DFT results

formula & case & method & remark & ¹⁷O quadrupole coupling constant (C_Q) [MHz] & electric-field-gradient (EFG) asymmetry η \\
\hline
amorphous InGaZnO4 & O atom (bonded to 1 In, 1 Ga and 2 Zn; 3.40 Å from the defect) at interstitial H (charge +1; as a hydroxyl; nearest metals Zn at 2.3 Å, Zn at 2.3 Å, Zn at 2.6 Å, Zn at 2.6 Å and In at 2.8 Å) & r²SCAN & such values missed their lab check; a learned potential made the glass & 1.90 & 0.56 \\